Calculated properties

Li5Sr2Pd5 [#47], interstitial Cl by r2SCAN (remark: with the framework broken) => binding energy of one added Cl atom 2.25 eV
Hf2TiN3 [#139], interstitial Cl by r2SCAN (remark: with the framework broken) => binding energy of one added Cl atom -5.94 eV
Ti5Al2C3 MAX phase, interstitial Cl by r2SCAN => binding energy of one added Cl atom -0.94 eV, volume that one added Cl atom takes up 13.9 Å³, change of the cell's net moment with one Cl atom added 0.00 μB
Ti5Si4 [#92], interstitial Cl by r2SCAN => binding energy of one added Cl atom -1.98 eV, volume that one added Cl atom takes up 19.7 Å³, change of the cell's net moment with one Cl atom added 0.00 μB
Hf3GaC [#63], interstitial Cl by r2SCAN (remark: with one C atom pushed out of its site, with the framework broken) => binding energy of one added Cl atom -1.71 eV
hexagonal niobium disilicide, interstitial Cl by r2SCAN (remark: with the framework broken) => binding energy of one added Cl atom -5.55 eV
Pd2Te [#62], interstitial Cl by r2SCAN (remark: with the framework broken) => binding energy of one added Cl atom -0.35 eV
Y3Zn7Ga4 [#12], interstitial Cl by r2SCAN => binding energy of one added Cl atom -0.14 eV, volume that one added Cl atom takes up 29.8 Å³, change of the cell's net moment with one Cl atom added 0.00 μB
GaTi8N4 [#87], interstitial Cl by r2SCAN => binding energy of one added Cl atom -1.30 eV, volume that one added Cl atom takes up 18.4 Å³, change of the cell's net moment with one Cl atom added 0.00 μB
Pt3Ge4 [R-3m], interstitial Cl by r2SCAN (remark: with the framework broken) => binding energy of one added Cl atom -1.33 eV
Co6Al19 [C2/m], interstitial Cl by r2SCAN (remark: with one Al atom pushed out of its site, with the framework broken) => binding energy of one added Cl atom -0.39 eV
Ba4Ta2O9 [P63/m], interstitial Cl by r2SCAN => binding energy of one added Cl atom -0.32 eV, volume that one added Cl atom takes up 16.8 Å³, change of the cell's net moment with one Cl atom added 1 μB
Ni7B3 [P63mc], interstitial Cl by r2SCAN (remark: with the framework broken) => binding energy of one added Cl atom -3.95 eV
ruthenium(VI) oxide (RuO3) [#182], interstitial Cl by r2SCAN => binding energy of one added Cl atom -2.68 eV, volume that one added Cl atom takes up 18.8 Å³, change of the cell's net moment with one Cl atom added 0.69 μB
Ti4Ga2AlGe5 [#119], interstitial Cl by r2SCAN (remark: with the framework broken) => binding energy of one added Cl atom -2.57 eV
Pd5B [#14], interstitial Cl by r2SCAN => binding energy of one added Cl atom -2.73 eV, volume that one added Cl atom takes up 25.3 Å³, change of the cell's net moment with one Cl atom added 0.00 μB
Ti2In2N [#166], interstitial Cl by r2SCAN (remark: with the framework broken) => binding energy of one added Cl atom -1.18 eV
Y3Ni19B10 [#12], interstitial Cl by r2SCAN => binding energy of one added Cl atom -2.64 eV, volume that one added Cl atom takes up 15.3 Å³, change of the cell's net moment with one Cl atom added 0.00 μB
HoY3Fe4Ge8O28 [P1], interstitial Cl by r²SCAN+U (remark: with the framework broken) => binding energy of one added Cl atom -3.11 eV
Ba3Nb16O23 [#65], interstitial Cl by r2SCAN (remark: with the framework broken) => binding energy of one added Cl atom -2.18 eV
Ta3W5 [#229], interstitial Cl by r2SCAN => binding energy of one added Cl atom -5.37 eV, volume that one added Cl atom takes up 19.4 Å³, change of the cell's net moment with one Cl atom added 0.00 μB
Mn3CoSi4 [R3], interstitial Cl by r2SCAN (remark: with one Si atom pushed out of its site, with the framework broken) => binding energy of one added Cl atom -4.63 eV
Zr5O2N5 [C2/m], interstitial Cl by r2SCAN (remark: with one O atom pushed out of its site, with the framework broken) => binding energy of one added Cl atom -3.41 eV
Ca2Pd9As3 [#15], interstitial Cl by r2SCAN => binding energy of one added Cl atom 0.00 eV, volume that one added Cl atom takes up 34.0 Å³, change of the cell's net moment with one Cl atom added 0.00 μB
A15 Nb3Si, interstitial Cl by r2SCAN => binding energy of one added Cl atom -2.76 eV, volume that one added Cl atom takes up 22.5 Å³, change of the cell's net moment with one Cl atom added 0.00 μB
Pd3Te4 [C2/m], interstitial Cl by r2SCAN => binding energy of one added Cl atom -1.01 eV, volume that one added Cl atom takes up 31.8 Å³, change of the cell's net moment with one Cl atom added 0.00 μB
Ru2Ge3 [#116], interstitial Cl by r2SCAN (remark: may include the filling of a band, for that concentration alone, with the framework broken) => binding energy of one added Cl atom -4.19 eV
V4C [I41/amd], interstitial Cl by r2SCAN => binding energy of one added Cl atom -2.06 eV, volume that one added Cl atom takes up 10.8 Å³, change of the cell's net moment with one Cl atom added 0.00 μB
Ta4N5 [#87], interstitial Cl by r2SCAN => binding energy of one added Cl atom -4.76 eV, volume that one added Cl atom takes up 9.1 Å³, change of the cell's net moment with one Cl atom added 0.00 μB
TiV3C [Pnma], interstitial Cl by r2SCAN (remark: in a cell of 40 atoms) => binding energy of one added Cl atom 0.23 eV, volume that one added Cl atom takes up 14.7 Å³
Sc3Ge2 [#127], interstitial Cl by r2SCAN => binding energy of one added Cl atom 2.04 eV, volume that one added Cl atom takes up 10.7 Å³, change of the cell's net moment with one Cl atom added -0.92 μB
Ca3Pt3Ga [#63], interstitial Cl by r2SCAN => binding energy of one added Cl atom 1.50 eV, volume that one added Cl atom takes up 23.3 Å³, change of the cell's net moment with one Cl atom added 0.00 μB